{"formula": "calcium zirconium tantalum nitride (Ca₄Zr₃TaN₈)", "sg": "R3̄m", "case": "O_{N} defect (next to 3 Ca and 3 Zr), 1/16 substitution", "xc": "DFT (r2SCAN)", "N(E) within ~0.4 eV of E_F [states/eV per atom]": 0.168}
{"formula": "Hf₂NbGa intermetallic", "sg": "P4/mmm", "case": "(110)-oriented surface, 12.1 Å slab", "xc": "hybrid DFT (HSE06)", "remark": "doubtful: it includes the strain energy of another functional's geometry", "surface energy γ [J m-2]": 1.95}